First-principles data

At the r2SCAN level, BiO<sub>6</sub>Sr<sub>2</sub>Ta (#14) shows a hole mass in the heaviest direction of 0.74 mₑ, a holes' distance to the next band at their edge of 0.00 eV, an electrons' least distance to the next band, among the states near their edge of 0.22 eV, a holes' least distance to the next band, among the states near their edge of 0.00 eV, a distance from the electrons' edge to the other spin's of 0.00 eV and a distance from the holes' edge to the other spin's of 0.00 eV.